Calculated properties

We ran HISS on amorphous indium zinc oxide (In:Zn = 1:3 in atomic ratio) with interstitial hydrogen (per-site values, averaged) (remark: a learned potential made the glass; not checked against measurements; some of its traps are shallow in r2SCAN, and may ionise in a larger cell) and found that its formation energy difference ΔE$_f$ (OH adjacent to two trapped electrons − hydride, q = -1) is 0.09 eV.